Computed values

At the HSEsol level, Ni₇RhPd₂ (C2, monoclinic) (remark: doubtful: the cells may be in different spin or electronic states, so their differences needn't come from the stated change) shows an excess enthalpy over a mechanical mixture of Immm Rh₄Pd and Immm Ni₄Pd of -37.12 meV per atom.